First-principles data

Crystal; Space group; Case; Method; Remark; Result
wurtzite GaN; P63mc; Au on Ga's site, charge +1, spin 3/2, about C3v symmetry, nucleus: Ga with 4 N at 1.94 to 1.95 Å, 5.52 Å from the atom with the most spin, mean of 3 alike; DD-PBE0 on HSE06 geometries; -; "⁶⁹Ga nuclear quadrupole coupling eQV_zz/h 2.03 MHz; local spin population from Voronoi analysis -0.001 electrons"
C; Fd-3m; Ga on C's site, charge 0, spin 1/2, about C3v symmetry, nucleus: Ga with 4 C at 1.78 to 1.86 Å, part of the defect, 1.86 Å from the atom with the most spin; HSE06; -; "⁶⁹Ga nuclear quadrupole coupling eQV_zz/h 88.0 MHz; EFG asymmetry (V_xx − V_yy)/V_zz 0.00; local spin population from Voronoi analysis 0.078 electrons; s-orbital spin population in the atom's PAW sphere -0.006 electrons; p-projected spin magnetization within the atom's PAW sphere 0.109 electrons; d contribution to the site's PAW-sphere spin magnetisation 0.034 electrons"
beta-gallium oxide; C2/m, no. 12; substitutional Ti impurity at the Ga site next to a substitutional Li impurity at the Ga site, charge +2, spin 3/2, on the Ga site with 4 O at a mean 1.84 Å and the Ga site with 6 O at a mean 2.00 Å, about Cs symmetry, nucleus: Ga with 6 O at 1.93 to 2.05 Å, 2.03 Å from the atom with the most spin, mean of 2 alike; HSE06; the ground state is unsure; "⁶⁹Ga nuclear quadrupole coupling eQV_zz/h 13.1 MHz; EFG asymmetry (V_xx − V_yy)/V_zz 0.66; local spin population from Voronoi analysis -0.007 electrons; s-orbital spin population in the atom's PAW sphere -0.004 electrons; p-projected spin magnetization within the atom's PAW sphere -0.007 electrons"
HfZrO4; Pc; C on O's site next to Ga on Hf's site, polar orthorhombic phase, Hf and Zr in alternate (001) planes, charge 0, spin 1/2, on the O site with 2 Hf and 1 Zr at a mean 2.11 Å, about C1 symmetry, nucleus: Ga with 3 O at 1.83 to 1.97 Å and 1 C at 1.90 Å, part of the defect, 1.9 Å from the atom with the most spin; DD-PBE0 on HSE06 geometries; this charge is never the stable one; "⁶⁹Ga nuclear quadrupole coupling eQV_zz/h -74.4 MHz; local spin population from Voronoi analysis 0.011 electrons"